DFT results

1. BaCuSn2 (space group Cmcm): r2SCAN mean atomic volume 27.2 Å3/atom
2. IrPd2V (space group Amm2): r2SCAN mean atomic volume 14.1 Å3/atom
3. BaC4O12Zn3 (space group R32): r2SCAN mean atomic volume 11.0 Å3/atom
4. Al8BaSr3 (space group P3m1): r2SCAN mean atomic volume 24.3 Å3/atom